the reaction SiH* → H* + Si* on Ru(10-15) | rev-vdW-DF2 (remark: not checked against measurements) | ΔE_rxn (species adsorbed separately) -0.42 eV
surface reaction Mo(CH2CHCH2)(ads) + H(ads) → Mo(ads) + CH3CHCH2(ads) on Mo(111) | r2SCAN+rVV10//rev-vdW-DF2 (remark: this method puts whole depositions too far uphill) | ΔE_rxn (species adsorbed separately) 0.70 eV